Compound	Space group	Case	Theory	Remark	Result
Co₃CuSc₂	R-3m	-	r2SCAN with spin–orbit coupling	-	scandium orbital moment m_orb for S ∥ a -0.013 μB
Ba₅Nb₂O₁₀	Cmc2₁	CB electrons	HSE06 with spin–orbit coupling	-	Seebeck coefficient at 600 K and a carrier concentration of 1e+18 cm⁻³ -599 μV/K; Seebeck coefficient at 600 K and a carrier concentration of 1e+19 cm⁻³ -402 μV/K; Seebeck coefficient at 600 K and a carrier concentration of 1e+20 cm⁻³ -215 μV/K; Seebeck coefficient at 600 K and a carrier concentration of 1e+21 cm⁻³ -73 μV/K
B1 OSr	-	point defect C(O), in the growth limit that most favours this defect	r2SCAN with HSE06 band edges	further charges may be stable	defect formation energy ΔHD,q (q = +2, EF = EV) -0.83 eV
Cu₂O₄Zn	I4₁/amd	positive charge carriers (holes)	HSE06 with spin–orbit coupling	-	maximum PF/τ at 300 K 37 ×10¹⁰ W/(m K² s); maximum PF/τ at 600 K 49 ×10¹⁰ W/(m K² s); maximum PF/τ at 900 K 54 ×10¹⁰ W/(m K² s)
roterbärite (BiCuPdSe₃)	-	point defect Cu(Pd)	HSE	-	transition level ε(+1/0) measured from the VBM 0.35 eV; transition level ε(+1/0) measured down from the CBM 0.65 eV; transition level ε(0/−1) measured from the VBM 0.84 eV; transition level ε(0/−1) measured down from the CBM 0.16 eV
berlinite (AlPO4)	P3121	Ti on Al's site, in the growth that favours it most	r2SCAN with HSE06 band edges	-	defect formation energy at mid-gap 0.58 eV
Rb2MgNiH6	P-3m1	-	r²SCAN	-	energy above hull (E_hull) 39 meV/atom
Al₂Ru₃Sc	Cmmm	-	r²SCAN	-	lowest volume plasmon energy Ep 17.57 eV
double perovskite IrLa₂LiO₆	-	-	r²SCAN	-	square root of the a-axis mean-square displacement of Li at 298 K 0.120 angstrom; b-axis RMS displacement of Li at 298 K 0.118 angstrom; root-mean-square displacement of lithium along the c axis at 298 K 0.111 angstrom; square root of the a-axis mean-square displacement of La at 298 K 0.082 angstrom; b-axis RMS displacement of La at 298 K 0.083 angstrom; root-mean-square displacement of lanthanum along the c axis at 298 K 0.079 angstrom
FePt₉Rh₂	P4/mmm	-	r2SCAN with spin–orbit coupling	-	MCA constant 2.07 MJ/m³; magnetic anisotropy ΔE 2.3 meV per magnetic atom
UHf2Se6	C2/m	-	HSE	-	calculated smallest direct band-gap energy Eg,dir 1.39 eV
O₈P₂SnSr	C2/c	point defect Snᵢ, in the growth limit that most favours this defect	r2SCAN with HSE06 band edges	further charges may be stable	defect formation energy ΔHD,q (q = +1, EF = EV) -0.01 eV
InLaOP	R-3m	-	r2SCAN with spin–orbit coupling	-	Sc (undoped, 900 K) 259 μV/K
AuCu₃Zr₄	Pmm2	recoil-free γ-ray resonance absorption by gold-197	r²SCAN	-	nuclear quadrupole splitting of Au 3.72 mm/s; principal EFG component Vzz at the Au site 35.0 ×10²¹ V/m²; EFG asymmetry parameter η at the Au site 0.14
Ir₂RhSc₃Sn₃	P-62m	recoil-free γ-ray resonance absorption by iridium-193	r²SCAN	-	nuclear quadrupole splitting of Ir 5.99 mm/s; principal EFG component Vzz at the Ir site 38.8 ×10²¹ V/m²; EFG asymmetry parameter η at the Ir site 0.00
CrRu₃Ti₄	P4/mmm	-	r2SCAN with spin–orbit coupling	-	MCA constant -0.052 MJ/m³; magnetic anisotropy ΔE -0.038 meV per magnetic atom
Au₄Ba₂Sr₅	C2/m	-	r²SCAN	-	EFG asymmetry parameter η at the Ba site 0.15
ZnAl2Se4	Fd-3m	electrons	HSE06 with spin–orbit coupling	-	peak thermoelectric power factor per relaxation time at 300 K for a thermopower magnitude of 100 μV/K or more 8.7 ×10¹⁰ W/(m K² s)
Mn₃P₂Rh	Pmc2₁	-	r2SCAN with spin–orbit coupling	-	MCA constant 1.00 MJ/m³; magnetic anisotropy ΔE 0.17 meV per magnetic atom; anisotropy field 4.0 T; magnetic hardness parameter 1.78; theoretical maximum energy product 79 kJ/m³
R-3m Bi2Te2Se(0001) on Fm-3m SrSe(100)	-	-	r2SCAN+rVV10 with HSE06 band edges	this method missed its lab check	valence-band offset (Bi₂Te₂Se minus SrSe) -0.27 eV; conduction-band offset (Bi₂Te₂Se minus SrSe) -2.97 eV
Cl₆RbTc	R-3m	-	HSE	-	calculated band gap Eg 0.56 eV
La₄O₄Se₃	Amm2	-	r2SCAN with spin–orbit coupling	-	undoped b-axis Seebeck coefficient at 900 K 168 μV/K
CoIr4Ga3	I4/mmm	-	r2SCAN with spin–orbit coupling	-	local orbital moment on Ir for spin quantisation along the c axis 0.003 μB; iridium orbital moment m_orb for S ∥ a 0.005 μB
Pd₃Pt₂Rh₂	P-1	-	r2SCAN with spin–orbit coupling	-	Rh orbital moment for magnetization along [1 0.06 0.45] 0.079 μB; Pt orbital moment for magnetization along [1 0.06 0.45] 0.136 μB; Rh orbital moment for magnetization along [0.32 1 −0.38] 0.086 μB; Pt orbital moment for magnetization along [0.32 1 −0.38] 0.145 μB